1. purple plague (AuAl₂) [Fm-3m]: PBEsol on rescaled r2SCAN geometries (remark: not checked against measurements) bulk ballistic conductance per area at 300 K (along [1-10]) 0.717 ×10¹⁵ S/m²
2. rhenium (Re) [P6₃/mmc]: r²SCAN (remark: not checked against measurements) bulk ballistic conductance per area at 300 K (along [1-210]) 1.11 ×10¹⁵ S/m²
3. ScAl₂ [Fd-3m]: r²SCAN (remark: not checked against measurements) bulk ballistic conductance per area at 300 K (along [001]) 0.534 ×10¹⁵ S/m²
4. platinum dialuminide (PtAl₂) [Fm-3m]: PBEsol + non-self-consistent spin-orbit coupling on rescaled r2SCAN geometries (remark: not checked against measurements) bulk ballistic conductance per area at 300 K (along [110]) 0.857 ×10¹⁵ S/m²
5. Al₃Cu₂ [P-3m1]: PBEsol on rescaled r2SCAN geometries (remark: not checked against measurements) bulk ballistic conductance per area at 300 K (along [11-20]) 0.580 ×10¹⁵ S/m²
6. PdSi [Pnma]: RPBE on rescaled r2SCAN geometries (remark: not checked against measurements) bulk ballistic conductance per area at 300 K (along [010]) 0.486 ×10¹⁵ S/m²
7. Ru2Al3 [I4/mmm]: PBEsol + non-self-consistent spin-orbit coupling on rescaled r2SCAN geometries (remark: not checked against measurements) bulk ballistic conductance per area at 300 K (along [110]) 0.510 ×10¹⁵ S/m²
8. ditantalum nitride (Ta₂N) [P-3m1]: PBEsol + non-self-consistent spin-orbit coupling on rescaled r2SCAN geometries (remark: not checked against measurements) bulk ballistic conductance per area at 300 K (along [1-210]) 0.655 ×10¹⁵ S/m²
9. IrAl₃ [P6₃/mmc]: r²SCAN (remark: not checked against measurements) bulk ballistic conductance per area at 300 K (along [1-210]) 0.235 ×10¹⁵ S/m²